CsY2TlTe4 in P-6m2 by DFT (PBEsol) -> lowest zone-center optical phonon frequency (negative if imaginary) 31.91 cm-1, average ε_∞ 8.432, n_avg (long-wavelength limit, mean over directions) 2.904
CdHgMg2Se4 in I-42m by r2SCAN meta-GGA -> direction-averaged hole mass m_h (harmonic mean) 0.352 m_0
AlIn3N2PAs in Pm by DFT (PBEsol) -> near-Fermi-level density of states (DOS, window half-width ≈ 0.4 eV) 0.131 states/eV per atom, maximum phonon frequency at Γ (simulation cell) 492.6 cm-1, mixing enthalpy with respect to Pmm2 In4N2PAs and Pmm2 Al4N2PAs 18.89 meV/atom
BaSe6Ta2 in P-31m by r2SCAN meta-GGA -> formation enthalpy -1.1 eV per atom
Ca2LaN2 in R-3m by HSE12 -> calculated energy band gap 0.0 eV
N4Sn2Zr in R3m by DFT-LDA -> average volume per atom 13 Å³ per atom
BeHg4Se5 in I-4, -1% biaxial strain in the (001) plane by r2SCAN meta-GGA -> strain along the (001) plane normal 1.329 %
ordered SiS0.5Se1.5 in C2, at the lattice parameters of Ge2SSe3 by HSE06 hybrid DFT -> calculated energy band gap 3.5 eV
AgKO2 in C2/c by HSE06 hybrid DFT -> average volume per atom 20 Å³ per atom
MoTa2W2 in I4mm, +2% [100] uniaxial strain by SevenNet-l3i5 (machine-learned potential) (remark: without LO-TO splitting) -> ω_max(Γ) 202 cm-1
Ba2Cu2CoO2Se2 in I4/mmm by DFT (PBEsol) -> formation enthalpy -1.3 eV per atom
I6MgPb2 in C2/m, -1.5% [010] uniaxial strain by rVV10 (remark: without LO-TO splitting) -> ω_max(Γ) 194 cm-1